Computed values

Au2BaSnO4 (P-3m1)
functional: MACE-MPA-0 (machine-learned potential)
remark: without LO-TO splitting
highest Γ-point phonon frequency: 599 cm⁻¹

CoAl2 (P-3m1)
functional: SevenNet-0 (machine-learned potential)
remark: without LO-TO splitting
highest Γ-point phonon frequency: 352 cm⁻¹

ordered YIn0.5Ga0.5O3 (R3), lattice fixed to that of Sc2InGaO6
functional: DFT-PBEsol
remark: without LO-TO splitting
highest Γ-point phonon frequency: 714 cm⁻¹

ordered InP0.6As0.4 (R3m)
functional: GFN1-xTB (tight binding)
remark: without LO-TO splitting
highest Γ-point phonon frequency: 345 cm⁻¹

ordered Mg0.5Cd0.5Cl2, ultrathin sheet
functional: PBE+D3(BJ)
remark: doubtful; without LO-TO splitting
highest Γ-point phonon frequency: 378 cm⁻¹

ordered AlSb0.25As0.75 (P-43m), biaxial ε_∥ = +0.75%, (001) plane
functional: GFN1-xTB (tight binding)
remark: without LO-TO splitting
highest Γ-point phonon frequency: 361 cm⁻¹

ordered In0.75Ga0.25Se (P3m1)
functional: PBE+D3(BJ)
remark: without LO-TO splitting
highest Γ-point phonon frequency: 256 cm⁻¹

Cd6S3Te2Se (P31m)
functional: DFT-PBE
remark: without LO-TO splitting
highest Γ-point phonon frequency: 246 cm⁻¹